BaBe2(PO4)2 [P-3m1, #164] | r2SCAN | n(Ba 5p) per atom summed over filled states: 5.9 | normalized first moment of the occupied Ba 5p projected density of states about the VBM: -10.54 eV | n(P 3p) per atom summed over filled states: 1.1 | normalized first moment of the occupied P 3p projected density of states about the VBM: -5.25 eV | n(O 2p) per atom summed over filled states: 5.1 | normalized first moment of the occupied O 2p projected density of states about the VBM: -2.84 eV
K3Ge2I7 [I4/mmm, #139] | r2SCAN+rVV10 | n(K 3p) per atom summed over filled states: 6.0 | normalized first moment of the occupied K 3p projected density of states about the VBM: -14.40 eV | n(Ge 4s) per atom summed over filled states: 1.9 | normalized first moment of the occupied Ge 4s projected density of states about the VBM: -7.27 eV | n(Ge 4p) per atom summed over filled states: 2.0 | n(I 5p) per atom summed over filled states: 5.4
Ti2IrN [R-3m, #166] | r2SCAN | n(Ti 3d) per atom summed over filled states: 2.7 | mean energy of the filled titanium 3d states measured from the Fermi level: -2.99 eV | n(Ir 5d) per atom summed over filled states: 7.9 | mean energy of the filled iridium 5d states measured from the Fermi level: -3.33 eV | n(N 2p) per atom summed over filled states: 4.1 | mean energy of the filled nitrogen 2p states measured from the Fermi level: -5.67 eV
Ba3La3YSe8 [R-3m, #166] | r2SCAN+rVV10 | n(Ba 5p) per atom summed over filled states: 6.0 | mean energy of the filled barium 5p states measured from the Fermi level: -14.35 eV | n(La 5d) per atom summed over filled states: 1.9 | n(La 4f) per atom summed over filled states: 0.2 | mean energy of the filled lanthanum 4f states measured from the Fermi level: -3.20 eV | n(Y 4d) per atom summed over filled states: 1.8